Simulation summary

formula, symmetry, method, shear elastic modulus [GPa], modulus of elasticity [GPa]
MgZn3Se4, P-43m, r²SCAN, 26, 67
Mn3Co4Al, Im-3m, r²SCAN, 124, 309
Nb3W, Fm-3m, r2SCAN+rVV10, 40, 112
monoclinic CuMn2O5, C2/c, r2SCAN+U, 99, 253
tetragonal La5AlTe4, I4/m, r2SCAN+rVV10, 29, 74
monoclinic W11Cr5, Pm, r²SCAN, 136, 346
orthorhombic Sc2Pt3Si5, Cmc21, r²SCAN, 66, 173
triclinic Ca35RuN12Te18, P1, r2SCAN+rVV10, 34, 82